Zn4Au3Rh2 (P-3m1), (0001)-oriented surface, thickness t = 8.2 Å by DFT-HSE06 → calculated bandgap 0.00 eV
Al2AgV (P4/mmm), (110)-oriented surface, thickness t = 7.8 Å by DFT-HSE06 → calculated bandgap 0.00 eV
Ru2AgCu3 (Pm) by HSEsol → calculated bandgap 0.00 eV
LaIrSbO (P4/nmm), (100) surface, 12.6 Å film by DFT-PBEsol → calculated bandgap 0.00 eV
HfCoAs (Pnma), (100) surface, 9.6 Å film by DFT-HSE06 → calculated bandgap 0.00 eV
Al2Rh3Fe (P4/mmm) by BEEF-vdW → calculated bandgap 0.00 eV
AlCu2Ni (I4/mmm), (100)-oriented surface, thickness t = 7.0 Å by DFT-HSE06 → calculated bandgap 0.00 eV
ULi6O6 (R-3m), (10-11)-oriented surface, thickness t = 15.5 Å by r2SCAN+SOC → calculated bandgap 2.07 eV
Al2ScB3N6 (P31m) by WC → calculated bandgap 3.51 eV
Zn2SeTe (I-42d), (110)-oriented surface, thickness t = 10.4 Å by DFT-HSE06 → calculated bandgap 2.63 eV; vs experimental value: bulk ZnSe0.5Te0.5 (alloy, F-43m): band gap = 2.3 eV
NiCa2 (Cmcm), (001)-oriented surface, thickness t = 11.9 Å by DFT-r2SCAN → calculated bandgap 0.00 eV
W3S2 (I4/mmm) by optB88-vdW → calculated bandgap 0.00 eV
BiInAu (C2/m) by DFT-HSE06 → calculated bandgap 0.00 eV
NiSe2 (P-3m1), 2D slab, 2-layer-thick film by PBEsol+DMFT → calculated bandgap 0.00 eV
RuCaO3, (001) slab, ~8 Å thick, outermost O replaced by Se by DFT-HSE06 → calculated bandgap 0.00 eV
Sc2YN3 (P4/nmm), (001)-oriented surface, thickness t = 13.8 Å by DFT-HSE06 → calculated bandgap 1.06 eV